| Crystal | Symmetry | Case | Theory | Result |
|---|---|---|---|---|
| PdIrCo<sub>2</sub>Si<sub>4</sub> | Pm | 1/1 SL | GGA-PBE | mean distance from Ir to its 12 nearest neighbours 2.724 Å; mean distance from Pd to its 12 nearest neighbours 2.742 Å |
| Co<sub>2</sub>Ir<sub>2</sub>NiCu<sub>3</sub> | P1 | 2/2 SL | GGA-PBE | mean distance from Ir to its 12 nearest neighbours 2.625 Å |